DFT results

Calculations on Zn2MgLa [P63/mmc] with r2SCAN yield a La 5d projected DOS at the Fermi level (states/eV per La atom) of 0.76, a La 4f projected DOS at the Fermi level (states/eV per La atom) of 0.093 and a Zn 3d projected DOS at the Fermi level (states/eV per Zn atom) of 0.007.